Calculated properties

ordered W₀.₅Mo₀.₅STe (P6̄m2, no. 187), P_S defect, 1 in every 8 substituted by PBE+rVV10L (remark: doubtful) → net spin magnetization integrated over the cell 0.250 Bohr magnetons, largest on-site spin moment 0.036 Bohr magnetons
SnPt₂S₂Te₂Se₂, two-dimensional structure by LAK → theoretical band gap Eg 1.59 eV
TiPtS₃Te, two-dimensional structure by WC (remark: doubtful) → work function 4.51 eV
CdI2-type platinum(IV) oxide, two-dimensional structure, 2-layer by r²SCAN+D3(BJ) → E_vac − E_VBM 7.28 eV